Computed values

## Mo3 Zn1 (Pm-3n), Cd atom occupying a Zn lattice site (CdZn), 1 out of 8
r2SCAN results
lattice parameter a: 4.948 angstrom
⟨d_NN⟩ (dopant site, 12-fold coordination): 2.819 angstrom
change in average atomic volume: 1.121 %

## ScAlGeSe (I-4m2)
TM results
D(E) averaged from about 0.4 eV below to about 0.4 eV above E_F: 0.368 states/eV per atom
alloy formation enthalpy from the P4/mmm parent compounds Sc₂GeSe and Al₂GeSe: 98.70 meV atom⁻¹

## Ag1 Ca2 N1(001) surface (Cmcm), film thickness 4.9 Å
PET-OMAD-S (machine-learned potential) results
specific surface energy: 0.6 J m-2

## Br10 Ni1 Y6(001) surface (P-1), film thickness 8.3 Å
LDA results
calculated smallest valence-to-conduction band gap at the same k-point: 0.786 eV

## Ge2 Hf3 Ni1(100) surface (Pnma), film thickness 5.3 Å
PET-OMat-S (machine-learned potential) results
specific surface energy: 1.7 J m-2

## At2 Cd1 (R-3m), free-standing 2D crystal, 1 ML
HSE06+D3 results
E_vac − E_CBM: 3.5 eV

## Fe1 Mn1 S3 (P2₁/m)
MACE-MPA-0 (machine-learned potential) results
G_VRH: 37.30 GPa
Young's modulus (Voigt–Reuss–Hill average): 91.63 GPa
Voigt-Reuss-Hill Poisson ratio ν_VRH: 0.228
polycrystalline longitudinal sound velocity: 4.897 km/s
polycrystalline transverse sound velocity: 2.906 km/s
Debye temperature Θ_D from the average sound velocity: 383.7 K

## fluorite-type PtSn2 (Fm-3m), Ta substituting for Pt, 1 in 8
r2SCAN results
remark: doubtful
substitution energy: 2.8 eV

## Ti2TaVN2 (P4mm)
BLYP results
D(E) averaged from about 0.4 eV below to about 0.4 eV above E_F: 0.532 states/eV per atom

## Cr5 N4 Ta3 (P4mm)
r2SCAN+SOC results
remark: doubtful
D(E) averaged from about 0.4 eV below to about 0.4 eV above E_F: 0.415 states/eV per atom
maximum site-projected spin moment: 3.148 μB
maximum absolute local orbital moment: 0.026 μB

## Ga1 La3 Y1 Zn3 (R3m)
r2SCAN results
ρ_calc: 6.265 g/cm3
mean nearest-neighbour distance: 3.179 angstrom
lattice parameter a: 5.236 angstrom
c: 25.84 angstrom
mean nearest-neighbour (NN) distance of lanthanum for a coordination number of 8: 3.224 angstrom
mean nearest-neighbour (NN) distance of yttrium for a coordination number of 8: 3.188 angstrom

## F3 Na1(11-20) surface (R-3m), film thickness 3.7 Å
HSE12 results
calculated smallest valence-to-conduction band gap at the same k-point: 5.301 eV

## La2Ru2Al (Immm)
r2SCAN results
D(E) averaged from about 0.2 eV below to about 0.2 eV above E_F: 0.576 states/eV per atom

## Cl6 Li1 Ti1 Tl2 (P-3m1)
LDA results
remark: doubtful: it includes the strain energy of another functional's geometry
formation energy: -1.5 eV atom⁻¹

## Ba1 Ca2 H14 Ti2 (I4/mmm), neutral H vacancy (VH) (4-fold site), supercell of 38 atoms
HSE06 results
calculated largest eigenvalue gap in the neighborhood of the Fermi level: 1.920 eV
calculated HOMO-LUMO gap: 0.690 eV
net spin magnetization integrated over the cell: 1 μB
maximum site-projected spin moment: 0.238 μB

## CaAu2In2 (I4/mmm), (100) surface, 4.3 Å film
HSE06 results
D(E) averaged from about 0.2 eV below to about 0.2 eV above E_F: 0.517 states/eV per atom

## D019 Mn₃Ga (P6₃/mmc), Hf atom occupying a Mn lattice site (HfMn), 1 out of 18
PBEsol results
remark: not the ground state
substitution energy: -0.1 eV

## Ca9In3N2 (P-3m1)
PBEsol results
D(E) averaged from about 0.4 eV below to about 0.4 eV above E_F: 0.748 states/eV per atom

## Al2 As4 B4 P1 Sb1 (Cm)
LDA results
volume: 16 Å³ per atom

## NaLiV2S4 (P-3m1)
HSE12 results
calculated VBM–CBM gap: 0.9 eV

## LaZnIn (P31m)
r2SCAN results
lattice parameter a: 7.559 angstrom
c: 4.561 angstrom

## Y2Sc2AlN5 (C2/m), (100) surface, 18.8 Å film
HSE06 results
ionization potential (IP): 2.9 eV

## Al1 C2 Ti3 (P6₃/mmc), O atom occupying a C lattice site (OC), 1 out of 16
PBEsol results
D(E) averaged from about 0.4 eV below to about 0.4 eV above E_F: 0.331 states/eV per atom

## Y5PtZn4 (P4/mmm)
PET-OMat-S (machine-learned potential) results
minimum optical phonon frequency ω_min at the Γ point (imaginary modes negative): 43.83 cm-1

## InGa4As3Sb2 (R3m), (11-20) surface, 6.3 Å film
SG4 results
calculated smallest valence-to-conduction band gap at the same k-point: 0.383 eV

## Rb2K2BeAs2 (R-3m)
mBEEF results
calculated VBM–CBM gap: 1.4 eV

## La2Pd3TiSn4 (C222)
PBEsol results
D(E) averaged from about 0.4 eV below to about 0.4 eV above E_F: 0.567 states/eV per atom

## ZrTiSe4 (P2/m), Nb substituting for Zr, 1 in 4
HSE06+D3(BJ) results
substitution energy: 2.1 eV

## Ca1 Mg3 Zn1(010) surface (P2₁/m), film thickness 4.3 Å
BEEF-vdW results
remark: doubtful: it includes the strain energy of another functional's geometry
specific surface energy: 0.7 J m-2

## As3 Sn3 Y10 (P-62m), neutral As on the Sn site (AsSn), 32-atom supercell, referenced to the pure elements
MACE-MPA-0 (machine-learned potential) results
defect formation energy: -0.8 eV

## S7 Sb1 Ta4 (P-3m1), widely separated impurity pair
rVV10 results
shortest Sb–Sb distance: 4.463 angstrom

## La1 Rh2 Ti2(100) surface (I4/mmm), film thickness 6.4 Å
HSE06 results
D(E) averaged from about 0.2 eV below to about 0.2 eV above E_F: 0.745 states/eV per atom